Cl solute at the fcc Rh Σ5 (001) twist boundary, solute concentration per unit boundary area: 1.38 nm⁻²
functional: r2SCAN
remark: this method missed its lab check
impurity segregation energy at its preferred segregation site, relative to its preferred site in bulk rhodium (negative if bound): -1.54 eV